Computed values

| compound | symmetry | case | theory | remark | result |
|---|---|---|---|---|---|
| CrN₃Ti₂ | Immm, #71 | +1.6% biaxial strain in the (001) plane | WC | - | density of states within about 0.2 eV of the Fermi level 0.394 states/eV per atom; spin polarisation near the Fermi level -17.53 %; largest spin moment on one atom 1.993 μB |
| CoCu | Pm-3m, #221 | - | WC | - | density of states within about 0.2 eV of the Fermi level 0.849 states/eV per atom; mean Fermi velocity 3.202 10⁵ m/s; spin polarisation near the Fermi level -68.73 %; largest spin moment on one atom 1.440 μB; energy relative to the P-6m2 structure 122.6 meV/atom |
| InN₂Y | P4/mmm, #123 | - | DFT (r2SCAN) | doubtful | density of states within about 0.2 eV of the Fermi level 0.012 states/eV per atom |
| ordered Pt₃Sn₀.₅Si₀.₅ | P4/mmm, #123 | at 1.5 GPa | vdW-DF-cx | - | density of states within about 0.2 eV of the Fermi level 0.327 states/eV per atom |